First-principles data

* Sc<sub>6</sub>Ni<sub>5</sub>Sn (Cmmm): DFT-r2SCAN absorptive part of the interband relative permittivity at 3 eV 12, absorptive part of the interband relative permittivity at 5 eV 9.8
* CaLa<sub>5</sub>S<sub>6</sub> (C2/m): r²SCAN+rVV10 absorptive part of the interband relative permittivity at 3 eV 2.0, absorptive part of the interband relative permittivity at 5 eV 3.4